First-principles data

With the study of a defect (r2SCAN, against HSE06's band edges), we obtain for interstitial Be in Ca2MgO3 (P-3m1) a mid-gap defect formation energy in the most favourable chemical-potential limit of -0.34 eV and an energy to form the interstitial from its elemental reservoir at a mid-gap Fermi level of -0.41 eV. Calculations on a Cl interstitial in orthorhombic CdHg2Te2Se (Cmc21) with the study of a defect (r2SCAN+rVV10, against HSE06's band edges) yield a mid-gap defect formation energy in the most favourable chemical-potential limit of 1.06 eV and an energy to form the interstitial from its elemental reservoir at a mid-gap Fermi level of -0.45 eV. With the study of a defect (r2SCAN, against HSE06's band edges, with one trapped carrier's self-interaction removed), we obtain for interstitial Br in In3AlP4 (P-43m) a mid-gap defect formation energy in the most favourable chemical-potential limit of 3.42 eV and an energy to form the interstitial from its elemental reservoir at a mid-gap Fermi level of 2.24 eV. With the study of a defect (r2SCAN, against HSE06's band edges), we obtain for interstitial Zn in ZnIn4P4S (R3m) a mid-gap defect formation energy in the most favourable chemical-potential limit of 0.90 eV and an energy to form the interstitial from its elemental reservoir at a mid-gap Fermi level of 0.90 eV. Calculations on an O interstitial in rhombohedral Pb2SbI (R-3m) with the study of a defect (r2SCAN+rVV10, against HSE06's band edges) yield a mid-gap defect formation energy in the most favourable chemical-potential limit of 0.56 eV and an energy to form the interstitial from its elemental reservoir at a mid-gap Fermi level of -2.02 eV. With the study of a defect (r2SCAN, against HSE06's band edges), we obtain for interstitial Co in Ca3Mg2Cu2P4 (P-3m1) a mid-gap defect formation energy in the most favourable chemical-potential limit of 2.26 eV and an energy to form the interstitial from its elemental reservoir at a mid-gap Fermi level of 2.26 eV. Calculations on interstitial Be in BiSbTe3 (P2/m) with the study of a defect (r2SCAN+rVV10, against HSE06's band edges) yield a mid-gap defect formation energy in the most favourable chemical-potential limit of 1.14 eV and an energy to form the interstitial from its elemental reservoir at a mid-gap Fermi level of 0.44 eV. Calculations on interstitial F in YAl2N3 (Cmc21) with the study of a defect (r2SCAN, against HSE06's band edges) yield a mid-gap defect formation energy in the most favourable chemical-potential limit of 3.40 eV and a fluorine interstitial defect formation energy relative to the pure element, with the Fermi level at midgap of -1.62 eV.